At the HSE06 level, Sr2AlNbO6 [I4/m] (remark: doubtful) shows a lowest optical phonon at the zone centre (negative if imaginary) of 53.93 cm⁻¹.

At the r²SCAN+rVV10 level, Sc6Li2CdGa3 [Immm] (remark: doubtful: it includes the strain energy of another functional's geometry) shows a formation energy of -0.44 eV per atom.

At the HSE06 level, Mn2GaSi [P4/mmm] (remark: doubtful) shows a formation energy of 0.00 eV per atom.

At the DSH level, LuScSe2O6F2 [Pm] shows a theoretical smallest direct gap of 7.223 eV.

At the r²SCAN+rVV10 level, OsTlOCl4 [C2/m] (+3% biaxial strain in the (100) plane) shows a longest distance from Os to its first shell of neighbours of 1.896 Å and a strain normal to the (100) plane of -2.892 %.

According to HSEsol, Lu6TeO12 [R-3] has a theoretical band gap of 4.69 eV.

At the PBEsol level, Sr2InSi [Amm2] shows a bulk modulus of 38 GPa.

According to PBEsol, CuPt4 [I4/m] (+1.6% biaxial strain in the (001) plane) has a lowest optical phonon at the zone centre (negative if imaginary) of 99.13 cm⁻¹.

At the PET-OMAD-S (machine-learned potential) level, CdIn2GeAs4 [I-42m] shows a formation energy of -0.12 eV per atom.

At the PBEsol level, RuSn [Pm-3m] shows a volume of 16.4 Å³ per atom.

At the PBEsol level, NiCo2Si3 [P4/mmm] (on the lattice of RuCo2Si3) shows a density of states within about 0.2 eV of the Fermi level of 0.705 states/eV per atom.

According to r2SCAN, InGa5BAs7 [R3m] (+1.5% uniaxial strain along [0001]) has a lowest optical phonon at the zone centre (negative if imaginary) of 34.66 cm⁻¹.